At the DFT-r2SCAN level, V9Re4 (space group R-3m) shows a density of states N(E) averaged over approximately E_F ± 0.4 eV of 1.066 states/eV per atom.

At the r²SCAN+D3(BJ) level, Hf₄ZrS₉Te (space group P3m1, no. 156) (ε_biax = +1% in the (0001) plane, all other strains zero) shows a density of states N(E) averaged over approximately E_F ± 0.4 eV of 0.186 states/eV per atom, a strain energy of 2.018 meV/atom and a half-trace of the in-plane stress tensor (compression negative) of 1.565 GPa.